Task: estimate the DFT-PBE result for Mg3SnSi2N6 in P31m, trigonal (biaxial ε∥ = +2%, (11-20) plane).
Answer: computed E_gap 0.3 eV

Q: What does MACE-MPA-0 (machine-learned potential) give for Ni2GaAs in Pmc21 (+1% biaxial strain in the (001) plane)?
A: The total energy per atom referenced to zero strain is 0.937 meV/atom and the average in-plane stress (tensile positive) is 1.077 GPa.

Task: estimate the DFT-r2SCAN result for the molybdenum chromium silicide MoCrSi2 in P21, monoclinic (biaxial ε∥ = +1.6%, (100) plane).
Answer: maximum distance from Cr to its first-shell neighbors 2.980 Å and strain perpendicular to the (100) plane -1.098 %

Task: estimate the DFT-HSE06 result for the lanthanum yttrium tantalum oxide La2YTaO7 in Cmmm, orthorhombic.
Answer: computed Eg (direct) 4.792 eV

Q: What does PBE0 give for the zinc mercury sulfide Zn4HgS5 in I-4m2, tetragonal (at the lattice parameters of Cd4HgS5)?
A: The computed Eg (direct) is 2.165 eV.

Task: estimate the SevenNet-0 (machine-learned potential) result for SbGaN2 in P3m1.
Answer: formation energy per atom 0.1 eV/atom

Task: estimate the DFT-PBEsol result for the gallium aluminum nitride GaAl3N4 in Cm, monoclinic (ordered variant in P3m1).
Answer: volume per atom 11 A^3/atom

Task: estimate the DFT-PBEsol result for a two-dimensional crystal of arsenic(III) sulfide.
Answer: average electron effective mass 0.89 m_0

Task: estimate the DFT-PBE result for the manganese chromium germanide MnCrGe2 in Fm-3m, cubic.
Answer: minimum optical phonon frequency ω_min at the Γ point (imaginary modes negative) 156.6 1/cm

Q: What does DFT-PBEsol give for Cd2PI in R3m (+1.5% biaxial strain in the (0001) plane)?
A: The volume per atom is 31 A^3/atom.

Task: estimate the vdW-DF result for the niobium tungsten sulfide NbWS4 in P-6m2, hexagonal.
Answer: formation energy per atom -1.2 eV/atom

Q: What does DFT-PBEsol give for the gold scandium zirconium oxide AuScZr2O6 in Pmm2, orthorhombic?
A: The computed Eg (direct) is 1.752 eV.